Task: estimate the transition-state theory on optB88-vdW//r2SCAN+rVV10 result for the reaction C4H12NOSi* + H2O → C4H13NOSi + OH* at a full inhibitor layer of bis(dimethylamino)dimethylsilane (bound by SiMe2(NMe2)2 + H* → SiC4H12N* + C2H7N; 2.0 per nm²) on amorphous TiO<sub>2</sub> film surface with an areal OH density of 4.1/nm² (1.46 nm² slab cell, gas phase at 10 Pa) (remark: r2SCAN+rVV10 missed its lab check on layers' densities and losses; one patch of a glass that a learned potential made).
Answer: Arrhenius activation energy of desorption of the gaseous product (250 °C) 1.54 eV and log10 of the rate constant of desorption of the gaseous product in s⁻¹ (250 °C) 5.6